{"formula": "La2FeSnO6", "sg": "R-3", "case": "neutral Sn vacancy, 40-atom cell", "xc": "r²SCAN", "remark": "not the ground state", "computed widest gap near the Fermi level [eV]": 0.983, "computed gap between filled and empty levels [eV]": 0.983}
{"formula": "γ-nickel orthosilicate", "case": "Nb substitutional on Si (Nb(Si)), 1 out of 4", "xc": "DD-RSH-CAM", "computed widest gap near the Fermi level [eV]": 4.004, "computed gap between filled and empty levels [eV]": 1.865, "net spin moment of the cell [μB]": 15, "largest spin moment on one atom [μB]": 1.838}
{"formula": "In3GaSe3S", "case": "Cd substitutional on Ga (Cd(Ga)) (next to 1 In, 1 S and 2 Se) in a sheet, 1 out of 4", "xc": "HSE", "computed widest gap near the Fermi level [eV]": 1.041, "computed gap between filled and empty levels [eV]": 0.808, "net spin moment of the cell [μB]": 1, "largest spin moment on one atom [μB]": 0.130}
{"formula": "orthorhombic Sr2BeP2", "sg": "Cmc2_1, no. 36", "xc": "HISS", "computed widest gap near the Fermi level [eV]": 0.540, "computed gap between filled and empty levels [eV]": 0.540}
{"formula": "rhombohedral Ga7P6As", "sg": "R3m, no. 160", "case": "Si substitutional on Ga (Si(Ga)) (site 6 of 7), 1 out of 21", "xc": "GGA-PBEsol", "remark": "doubtful: it relaxed to a cell whose proportions differ from the given one's by over 8%", "computed widest gap near the Fermi level [eV]": 0.980, "computed gap between filled and empty levels [eV]": 0.000}
{"formula": "rhombohedral Sn2Ge2STe3", "sg": "R3m, no. 160", "xc": "SCAN+rVV10", "computed widest gap near the Fermi level [eV]": 0.387, "computed gap between filled and empty levels [eV]": 0.387}
{"formula": "AgZn2AlO4", "sg": "I-42m", "case": "Pb substituting for Al, 1 in 4", "xc": "DD-r²SCANH", "remark": "doubtful", "computed widest gap near the Fermi level [eV]": 0.923}
{"formula": "cubic Ba2TiSnO6", "sg": "Fm-3m, no. 225", "case": "S substitutional on O (S(O)), 1 out of 24", "xc": "HSE", "computed widest gap near the Fermi level [eV]": 3.650, "computed gap between filled and empty levels [eV]": 3.650}